First-principles data

[WC] BaCaTi2O6 [I-42m], (100) plane strained biaxially by +2.4%: computed smallest direct gap = 1.952 eV
[MS2] MgSO4 [Cmcm]: computed smallest direct gap = 6.469 eV
[PBEsol] Ga3AlSb4 [Cm], (001) plane strained biaxially by -1.2%: computed smallest direct gap = 0.200 eV
[HSE06@PBE] Cd3ZnSSe3 [Cm]: computed smallest direct gap = 1.550 eV